First-principles data

DFT (LDA) predicts that TiGeSi in C2/c, #15 has a modulus of elasticity in shear of 111 GPa and an E-modulus of 266 GPa.
DFT-r2SCAN predicts that In2Ba7Se6F8 in C2/m, #12 has a modulus of elasticity in shear of 20 GPa and an E-modulus of 52 GPa.
DFT-r2SCAN gives Zn6Mg5 in Cmmm, #65 a modulus of elasticity in shear of 37 GPa and an E-modulus of 93 GPa.
DFT-r2SCAN gives GaZnZr4 in I422, #97 a modulus of elasticity in shear of 50 GPa and an E-modulus of 130 GPa.